Calculated properties

r²SCAN gives an In atom (with a share of the trapped electrons; neighbours O at 2.17, 2.25, 2.26, 2.26 and 2.63 Å; nearest metal Ga at 2.62 Å; 1.76 Å from the defect) at an O vacancy (charge 0; the missing O was bonded to 2 In and 1 Ga; nearest metals Ga at 1.5 Å, In at 1.8 Å, In at 2.4 Å, Zn at 3.2 Å and Zn at 3.2 Å) in a-InGaZnO4 obtained at a quenching rate of 3 K ps⁻¹ (remark: a learned potential made the glass) a gain of s electrons in the atom's sphere (relative to the same atom without the defect) of 0.10.

r²SCAN predicts that a Ga atom (with a share of the trapped electrons; neighbours O at 1.81, 1.85 and 1.93 Å; nearest metal In at 2.67 Å; 1.91 Å from the defect) at an O vacancy (charge 0; the missing O was bonded to 3 In and 1 Ga; nearest metals In at 1.8 Å, Ga at 1.9 Å, In at 2.6 Å, In at 3.4 Å and In at 3.6 Å) in amorphous indium gallium zinc oxide with an atomic ratio of In:Ga:Zn = 2:1:1 (remark: a learned potential made the glass) has a gain of s electrons in the atom's sphere (relative to the same atom without the defect) of 0.06.

r²SCAN predicts that an In atom (with a share of the trapped electrons; neighbours O at 2.10, 2.10, 2.16, 2.43 and 2.59 Å; nearest metal Ga at 2.60 Å; 2.71 Å from the defect) at interstitial H (charge -1; as a hydroxyl; nearest metals Zn at 2.4 Å, In at 2.7 Å, Ga at 2.7 Å, Zn at 2.7 Å and In at 2.8 Å) in amorphous indium gallium zinc oxide with an atomic ratio of In:Ga:Zn = 1:3:2 (remark: a learned potential made the glass; metals trap two of the electrons, and in HSE06 such forms are almost never as stable as charge +1; includes a lasting rearrangement of the glass) has a gain of s electrons in the atom's sphere (relative to the same atom without the defect) of 0.09.

r²SCAN gives an In atom (with a share of the trapped electrons; neighbours O at 2.18, 2.22, 2.24, 2.32 and 2.36 Å; nearest metal In at 2.90 Å; 6.36 Å from the defect) at interstitial H (charge -1; as a hydroxyl; nearest metals In at 2.7 Å, In at 2.9 Å, In at 2.9 Å, In at 3.0 Å and In at 3.2 Å) in glassy In2O3 (remark: a learned potential made the glass; the structure isn't a minimum in HSE06; it may ionize in a larger cell; metals trap two of the electrons, and in HSE06 such forms are almost never as stable as charge +1; includes a lasting rearrangement of the glass) a gain of s electrons in the atom's sphere (relative to the same atom without the defect) of 0.08.